gaseous Ta(OH)3, name: trihydroxotantalum | ωB97M-V without VV10//ωB97X-D3(BJ) (remark: not checked against measurements) | mean static electronic polarizability: 10.4 Å³
gaseous Se(OH), name: hydroxoselenium | ωB97M-V without VV10//ωB97X-D3(BJ) (remark: not checked against measurements) | mean static electronic polarizability: 4.94 Å³
gaseous SiF(OH)2, name: fluorodihydroxosilicon | ωB97M-V without VV10//ωB97X-D3(BJ) (remark: not checked against measurements) | mean static electronic polarizability: 5.60 Å³
gaseous SiH(NHMe), name: hydrido(methylamido)silicon | ωB97M-V without VV10//ωB97X-D3(BJ) (remark: not checked against measurements) | mean static electronic polarizability: 8.40 Å³
gaseous InMeF, name: fluoro(methyl)indium | ωB97M-V without VV10//ωB97X-D3(BJ) (remark: not checked against measurements) | mean static electronic polarizability: 8.65 Å³
gaseous MgCl(SH), name: chloro(sulfanyl)magnesium | ωB97M-V without VV10//ωB97X-D3(BJ) (remark: not checked against measurements) | mean static electronic polarizability: 9.00 Å³
gaseous RhHCl2, name: dichlorohydridorhodium | ωB97M-V without VV10//ωB97X-D3(BJ) (remark: not checked against measurements; a ground state's spin is unsure) | mean static electronic polarizability: 10.5 Å³
gaseous V(SH), name: (sulfanyl)vanadium | ωB97M-V without VV10//ωB97X-D3(BJ) (remark: not checked against measurements) | mean static electronic polarizability: 13.4 Å³